DFT results

Compound; System; Method; Conduction-band effective mass [mₑ]
WMoTe4; sheet, +2% biaxial strain in its plane; DFT-LDA; 0.38